First-principles data

crystal  space group  system  method  remark  result
InGa3Se3S  P3m1  -2% biaxial strain in the (0001) plane  PBE+D3(BJ)  -  hole effective mass mh* harmonically averaged over directions 0.319 m_0; energy relative to the unstrained structure 6.729 meV atom⁻¹; average in-plane stress (tensile positive) -2.247 GPa
orthorhombic AlB₂P₂As  #44  -1% uniaxial strain along [010]  HSE06@PBE  doubtful: the step to a band edge, which was taken from another method's bands, may not hold here  theoretical minimum vertical band gap 1.121 eV
rhombohedral Na₂TaNbO₆  #146  +1% biaxial strain in the (0001) plane  HSE06@PBE  -  theoretical energy gap 4.43 eV
trigonal Sn₄S₇Se  #156  +4.5% uniaxial strain along [0001], other dimensions held  PBE+D3(BJ)  -  hole effective mass mh* harmonically averaged over directions 0.502 m_0; energy relative to the unstrained structure 3.346 meV atom⁻¹; applied uniaxial stress (σ > 0 for tension) 0.994 GPa